r²SCAN run on diffusion of the interstitial C along the coincidence interface of Si-terminated CoSi2(111) with Si-terminated 3C-SiC(111), periodic interface cell with 9:13 surface cells, 13.9° between the lattices, SiC strain 1.5% × 1.5% (remark: this method missed its lab check; an idealized interface; the defect's lowest form includes an antisite, and might come apart; some host atoms leave their sites in the lowest form) finished: defect formation energy at the boundary minus that of the same defect in bulk CoSi2 = -2.00 eV
DD-PBE0 on HSE06 geometries run on wurtzite AlN (P63mc), Ag on Al's site, charge +1, spin 3/2, about C3v symmetry, nucleus: N with 4 Al at 1.88 to 1.89 Å, 4.78 Å from the atom with the most spin, mean of 3 alike finished: ¹⁴N isotropic hyperfine coupling constant = 0.72 MHz, ¹⁴N anisotropic hyperfine constant b (A∥ = a + 2b) = 0.51 MHz, ¹⁴N quadrupole coupling constant e²qQ/h = -0.05 MHz, net spin within the atom's Voronoi cell = 0.025 electrons
HSE06 on r2SCAN geometries run on amorphous gallium zinc oxide with an atomic Ga:Zn ratio of 1:5, O atom (bonded to 3 Zn; 3.47 Å from the defect) at interstitial H (charge +1; as a hydroxyl; nearest metals Zn at 2.4 Å, Zn at 2.5 Å, Zn at 2.6 Å, Zn at 2.8 Å and Zn at 2.8 Å) (remark: such values missed their lab check; a learned potential made the glass) finished: nuclear quadrupole coupling constant C_Q of ¹⁷O = 5.33 MHz
r²SCAN run on Mo-doped ZnO (P63mc, 6.25% of Zn sites substituted, 2.6×10²¹ cm⁻³), supercell with periodic neutral dopants, lattice constants from r2SCAN for the undoped host, m site, no spin-orbit (remark: the same calculation in HSE06 missed its lab check; another form is close in energy, and other methods may prefer it) finished: calculated Δ(EC − EV) on doping for the host-like band edges = -0.066 eV
PBEsol on HSE06 geometries run on alpha-germanium, Sb–vacancy pair (E center), at the measured lattice, charge 0, spin 1/2, about Cs symmetry, nucleus: Sb with 3 Ge at 2.64 to 2.66 Å, part of the defect, 3.56 Å from the atom with the most spin (remark: another electronic state than HSE06's) finished: CQ(¹²¹Sb) = 135 MHz, net spin within the atom's Voronoi cell = 0.033 electrons
PBEsol run on monolayer AgGaP2Se6 with a CuInP2S6-type structure, undistorted form, cell fixed to the polar phase (remark: not checked against measurements; it has no polar well) finished: relative energy with respect to the polar structure = 0.0 meV per 10-atom cell
r2SCAN+rVV10 on rescaled r2SCAN geometries run on elemental tantalum (P4_2/mnm), He–vacancy complex, the lowest of the inequivalent Ta sites, He next to 2 Ta, including the vacancy's formation, He taken from He gas (remark: not checked against measurements) finished: solution energy E_sol excluding zero-point energy = 4.95 eV, zero-point-corrected dissolution energy (zero-point term from r²SCAN) = 5.02 eV
r2SCAN+rVV10 run on hydroxyl-terminated hexagonal La2O3(0001) with a surface OH density of 10.0 nm⁻², band of the bend of OH bonded to three La (mixed with the bend of OH bonded to Hf and two La; the 3rd highest in wavenumber of 3 such; 6 modes per cell) at the reacting site after the step O-H* + HfCl4 → O-HfCl3* + HCl, cell covering 1.2 square nanometres (remark: one of several forms of this termination; the product may have lower forms; less sure, as it couples to atoms that were held) finished: relative weight of the specified vibration in the band = 77 %
transition-state theory with Eckart tunneling on r2SCAN-D4//ωB97X-D3(BJ) run on gas-phase proton-transfer reaction Hf(CH3O)4 + N2H4 → Hf(NH2NH)(CH3O)3 + CH3OH (remark: the same calculation in ωB97M-V missed its lab check on rates) finished: log10 rate constant (cm3 molecule-1 s-1, 100 °C, high-P limit) = -14.6, log10 rate constant (cm3 molecule-1 s-1, 200 °C, high-P limit) = -14.0, log10 rate constant (cm3 molecule-1 s-1, 300 °C, high-P limit) = -13.9, log10 rate constant (cm3 molecule-1 s-1, 400 °C, high-P limit) = -13.8
r2SCAN ΔSCF on r2SCAN+rVV10 geometries run on fluorinated m-HfO2(001) with 7.6 bridging F/nm², B atom (bonded to 3 F, and to O of the surface) of intact adsorbed BF3, at a coverage of 0.95/nm² (remark: not checked against measurements; one of several forms of this termination; the surface is metastable, as it has a lower form) finished: XPS chemical shift of B 1s vs. B bonded to 3 F in BF3(g) = -2.71 eV, initial-state contribution to the boron 1s chemical shift from boron with 3 bonded fluorine neighbours in BF3 vapour = -0.19 eV, final-state relaxation contribution to the B 1s chemical shift from boron bonded to 3 fluorine atoms in the free BF3 molecule = -2.52 eV
PW6B95-D3(BJ)//ωB97X-D3(BJ) run on gas-phase proton-transfer reaction Sn(CH3)4 + CH3OH → Sn(CH3O)(CH3)3 + CH4 finished: molar reaction enthalpy ΔrH at T = 298 K = -56.3 kJ/mol
harmonic transition-state theory on optB88-vdW//rev-vdW-DF2 run on Rh(hexafluoroacetylacetonate)* → Rh(CF3C(O)CC(CF3)O)* + H* on Rh(100), hfac: hexafluoroacetylacetonate (remark: the same calculation in rev-vdW-DF2 missed its lab check on barriers; a bond is so stretched that an adsorbate may be little more than its pieces; a ligand is bound by another atom than usual; the barrier may be far too high, as the path may not begin at the reactant's lowest pose) finished: log₁₀(k_−1/s⁻¹), reverse step, per site with θ = 1 for each reacting adsorbate, T = 300 °C = 4.3